Computed values

| crystal | space group | method | remark | result |
|---|---|---|---|---|
| Li6AsSb | P-6m2, #187 | PET-OMat-S (machine-learned potential) | - | shear modulus (VRH average) 26.20 GPa; Young's modulus (Voigt–Reuss–Hill average) 61.23 GPa; elastic modulus C11 76.42 GPa; elastic modulus C12 18.20 GPa; elastic modulus C13 0.51 GPa; elastic modulus C33 86.02 GPa |
| Sc3In2Al | P4/mmm, #123 | MACE-MPA-0 (machine-learned potential) | - | shear modulus (VRH average) 38.92 GPa; Young's modulus (Voigt–Reuss–Hill average) 97.40 GPa; elastic modulus C11 108.8 GPa; elastic modulus C12 27.85 GPa; elastic modulus C13 55.28 GPa; elastic modulus C33 94.66 GPa |
| Mg2TeSe | P-4m2, #115 | r2SCAN | - | shear modulus (VRH average) 15.64 GPa; Young's modulus (Voigt–Reuss–Hill average) 41.90 GPa; frequency of the highest optical mode at Γ in the computed cell 308.0 cm-1; excess enthalpy over a mechanical mixture of F-43m MgTe and F-43m MgSe 21.28 meV per atom; Voigt-Reuss-Hill Poisson ratio ν_VRH 0.339; polycrystalline longitudinal sound velocity 4.250 km s⁻¹ |
| TiW4 | I4/m | EAM (force field) | - | shear modulus (VRH average) 129.1 GPa; Young's modulus (Voigt–Reuss–Hill average) 329.7 GPa; elastic modulus C11 408.3 GPa; elastic modulus C12 149.4 GPa; elastic modulus C13 170.7 GPa; elastic modulus C33 417.0 GPa |
| In6PAs4Sb | Pmm2, #25 | r2SCAN | - | shear modulus (VRH average) 27.73 GPa; Young's modulus (Voigt–Reuss–Hill average) 71.38 GPa; Voigt-Reuss-Hill Poisson ratio ν_VRH 0.287; HV (empirical estimate) 4.187 GPa; polycrystalline longitudinal sound velocity 4.135 km s⁻¹; speed of sound (shear waves, polycrystal) 2.259 km s⁻¹ |
| ZrSi2O6 | P-31m, #162 | PET-OMAD-S (machine-learned potential) | - | shear modulus (VRH average) 138.7 GPa; Young's modulus (Voigt–Reuss–Hill average) 350.6 GPa; elastic modulus C11 471.8 GPa; elastic modulus C12 162.4 GPa; elastic modulus C13 150.3 GPa; elastic modulus C33 375.0 GPa |
| SnGe2Si2 | Cm, #8 | PET-MAD-S 1.6 (machine-learned potential) | - | shear modulus (VRH average) 39.85 GPa; Young's modulus (Voigt–Reuss–Hill average) 99.72 GPa; Voigt-Reuss-Hill Poisson ratio ν_VRH 0.251; HV (empirical estimate) 6.017 GPa; polycrystalline longitudinal sound velocity 5.188 km s⁻¹; speed of sound (shear waves, polycrystal) 2.991 km s⁻¹ |
| CsNaHgF6 | P312, #149 | SevenNet-0 (machine-learned potential) | doubtful: the cell is unstable against strain in DFT | shear modulus (VRH average) 6.12 GPa; Young's modulus (Voigt–Reuss–Hill average) 16.23 GPa; elastic modulus C11 22.99 GPa; elastic modulus C12 14.62 GPa; elastic modulus C13 10.34 GPa; elastic modulus C33 23.48 GPa |
| Sr2H2O2ClBr | P3m1, #156 | SevenNet-0 (machine-learned potential) | - | shear modulus (VRH average) 13.54 GPa; Young's modulus (Voigt–Reuss–Hill average) 35.57 GPa; elastic modulus C11 59.63 GPa; elastic modulus C12 24.63 GPa; elastic modulus C13 18.72 GPa; elastic modulus C33 46.01 GPa |
| NbTiSi4 | Amm2, #38 | PET-OMat-S (machine-learned potential) | - | shear modulus (VRH average) 88.38 GPa; Young's modulus (Voigt–Reuss–Hill average) 220.0 GPa; Voigt-Reuss-Hill Poisson ratio ν_VRH 0.245; polycrystalline longitudinal sound velocity 7.412 km s⁻¹; speed of sound (shear waves, polycrystal) 4.310 km s⁻¹; ΘD (elastic) 580.9 K |
| ScHgZnAl | F-43m, #216 | LDA | - | shear modulus (VRH average) 11.18 GPa; Young's modulus (Voigt–Reuss–Hill average) 32.29 GPa; elastic modulus C11 99.17 GPa; elastic modulus C12 92.96 GPa; elastic modulus C44 24.36 GPa; Voigt-Reuss-Hill Poisson ratio ν_VRH 0.443 |
| CuAl2Se4 | I-42m, #121 | PET-OMAD-S (machine-learned potential) | - | shear modulus (VRH average) 14.68 GPa; Young's modulus (Voigt–Reuss–Hill average) 39.29 GPa; elastic modulus C11 56.89 GPa; elastic modulus C12 44.76 GPa; elastic modulus C13 28.05 GPa; elastic modulus C33 53.73 GPa |
| CGe3Si8 | P3m1, #156 | PET-OMAD-S (machine-learned potential) | - | shear modulus (VRH average) 48.25 GPa; Young's modulus (Voigt–Reuss–Hill average) 122.7 GPa; elastic modulus C11 152.2 GPa; elastic modulus C12 57.59 GPa; elastic modulus C13 49.26 GPa; elastic modulus C33 191.4 GPa |
| HgInPSe | R3m, #160 | PET-MAD-S 1.6 (machine-learned potential) | - | shear modulus (VRH average) 22.27 GPa; Young's modulus (Voigt–Reuss–Hill average) 59.11 GPa; elastic modulus C11 88.76 GPa; elastic modulus C12 39.32 GPa; elastic modulus C13 36.62 GPa; elastic modulus C33 113.2 GPa |
| magnesium selenide | Pmmn, #59 | PET-OMAD-S (machine-learned potential) | - | shear modulus (VRH average) 10.34 GPa; Young's modulus (Voigt–Reuss–Hill average) 27.90 GPa; Voigt-Reuss-Hill Poisson ratio ν_VRH 0.349; polycrystalline longitudinal sound velocity 3.826 km s⁻¹; speed of sound (shear waves, polycrystal) 1.842 km s⁻¹; ΘD (elastic) 202.7 K |
| ZnAl2HfO6 | R3 | MACE-MPA-0 (machine-learned potential) | - | shear modulus (VRH average) 81.57 GPa; Young's modulus (Voigt–Reuss–Hill average) 211.2 GPa; elastic modulus C11 335.2 GPa; elastic modulus C12 153.8 GPa; elastic modulus C13 87.12 GPa; elastic modulus C33 249.7 GPa |